DFT results

According to r²SCAN+rVV10, the band of the O-H stretch of weakly hydrogen-bonded OH bonded to Si (one mode per cell) at the reacting site after the step O-H* + SiH2I2 → O-SiH2I* + HI on a-SiO2 terminated by OH at an areal density of 4.1 nm⁻² (cell area 1.5 nm²) (remark: such values missed their lab check in r2SCAN+rVV10; one small patch, and a learned potential made the glass; the product may have lower forms) has a harmonic wavenumber of 3634 cm-1 and a harmonic wavenumber with D in place of H of 2648 cm-1.